{"formula": "Si(110) surface with all other surface sites capped by H", "case": "reaction SiCl4(g) → SiCl3* + Cl* (dissociative adsorption) at two top atoms that surface each other across a trough (bare Si and bare Si), 1.25 nm² simulation cell", "xc": "r²SCAN+rVV10", "transition-state interatomic distance of the Si–Si bond made in the reaction [Å]": 3.36, "d(Cl–Si) at the TS (bond formed) [Å]": 2.66, "transition-state interatomic distance of the Si–Cl bond broken in the reaction [Å]": 2.13, "lower bound on the size of the imaginary frequency along the reaction coordinate at the TS [cm⁻¹]": 123}